| crystal | symmetry | method | result |
|---|---|---|---|
| UAc3K3S8 | R-3m | r2SCAN+rVV10 | formation energy per atom -2.09 eV/atom |
| Mo2Ag6O7ClF3 | P3m1 | HSE | calculated direct gap E_g^dir 3.59 eV; calculated band-gap energy (incl. SOC) 3.10 eV |
| Co5TiY4 | P4/mmm | r²SCAN | unscreened Drude plasma frequency ħω_p 4.13 eV; minimum Drude plasma frequency over polarization directions 3.43 eV; lowest volume plasmon energy E_p 13.01 eV; solar absorptance of an opaque sample 49 %; luminous transmittance T_lum for a 10 nm thin film 22 %; hyperbolic window width 0.00 eV |
| Cu2SrF8 | I422 | r2SCAN + spin-orbit coupling | VB spin splitting 0.00 meV; conduction-band spin splitting Δ_c 0.00 meV |